First-principles data

When rhombohedral RhSiTe3 in R-3 is calculated with HSE06, the calculated band gap is 0.8 eV.
We ran r2SCAN+rVV10 on trigonal SnBiSb in P3m1 and found that its calculated band gap is 0.0 eV.